binary-encounter-Bethe (BEB) theory on G0W0 levels//ωB97X-D3(BJ) gives gaseous PtOCl2 (name: dichlorooxoplatinum) (remark: not checked against measurements; a ground state's spin is unsure) an electron-impact ionization rate coefficient (Maxwellian electrons, kT = 2 eV) of 2.4e-16 m³/s, an electron-impact ionization rate coefficient (Maxwellian electrons, kT = 3 eV) of 2.3e-15 m³/s, an electron-impact ionization rate coefficient (Maxwellian electrons, kT = 5 eV) of 1.7e-14 m³/s and an electron-impact ionization rate coefficient (Maxwellian electrons, kT = 10 eV) of 9.2e-14 m³/s.
binary-encounter-Bethe (BEB) theory on Hartree-Fock orbitals with an ωB97M-V threshold gives gaseous MnO (name: manganese monoxide) (remark: not checked against measurements; its ionization threshold is unsure) an electron-impact ionization rate coefficient (Maxwellian electrons, kT = 2 eV) of 3.7e-16 m³/s, an electron-impact ionization rate coefficient (Maxwellian electrons, kT = 3 eV) of 2.2e-15 m³/s, an electron-impact ionization rate coefficient (Maxwellian electrons, kT = 5 eV) of 1e-14 m³/s and an electron-impact ionization rate coefficient (Maxwellian electrons, kT = 10 eV) of 4.2e-14 m³/s.
binary-encounter-Bethe (BEB) theory on G0W0 levels//ωB97X-D3(BJ) predicts that gaseous Mo(EtCp)(CO)2(NO) (name: dicarbonyl(ethylcyclopentadienyl)(nitrosyl)molybdenum) (remark: not checked against measurements) has an electron-impact ionization rate coefficient (Maxwellian electrons, kT = 2 eV) of 1.4e-15 m³/s, an electron-impact ionization rate coefficient (Maxwellian electrons, kT = 3 eV) of 8.6e-15 m³/s, an electron-impact ionization rate coefficient (Maxwellian electrons, kT = 5 eV) of 4.7e-14 m³/s and an electron-impact ionization rate coefficient (Maxwellian electrons, kT = 10 eV) of 2.3e-13 m³/s.
binary-encounter-Bethe (BEB) theory on G0W0 levels//ωB97X-D3(BJ) predicts that gaseous GeHFCl2 (name: dichlorofluorogermane) (remark: not checked against measurements) has an electron-impact ionization rate coefficient (Maxwellian electrons, kT = 2 eV) of 1.1e-16 m³/s, an electron-impact ionization rate coefficient (Maxwellian electrons, kT = 3 eV) of 1.3e-15 m³/s, an electron-impact ionization rate coefficient (Maxwellian electrons, kT = 5 eV) of 1.1e-14 m³/s and an electron-impact ionization rate coefficient (Maxwellian electrons, kT = 10 eV) of 6.6e-14 m³/s.
binary-encounter-Bethe (BEB) theory on G0W0 levels//ωB97X-D3(BJ) predicts that gaseous InS (name: indium monosulfide) (remark: not checked against measurements) has an electron-impact ionization rate coefficient (Maxwellian electrons, kT = 2 eV) of 7.9e-16 m³/s, an electron-impact ionization rate coefficient (Maxwellian electrons, kT = 3 eV) of 4.7e-15 m³/s, an electron-impact ionization rate coefficient (Maxwellian electrons, kT = 5 eV) of 2.3e-14 m³/s and an electron-impact ionization rate coefficient (Maxwellian electrons, kT = 10 eV) of 8.8e-14 m³/s.